Simulation summary

Q: What does DFT-PBEsol give for orthorhombic intermetallic MgLa<sub>2</sub>Co<sub>2</sub> in Immm?
A: The volume is 21.0 A^3/atom.

Task: estimate the DFT-PBEsol result for NbCo3 in Pmmn (remark: doubtful).
Answer: spin polarisation in the vicinity of the Fermi level -18.30 %

Q: What does DFT-r2SCAN give for the (010) facet of monoclinic rubidium lanthanum chloride (Rb<sub>3</sub>LaCl<sub>6</sub>) in C2/m (8.0 Å film)?
A: The valence band maximum below the vacuum level is 6.98 eV.

Q: What does DFT (LDA) give for a neutral lithium interstitial in rhombohedral HgGeF<sub>6</sub> in R-3 (32-atom cell, from the pure elements) (remark: doubtful: it includes the strain energy of another functional's geometry)?
A: The energy of formation is -3.32 eV.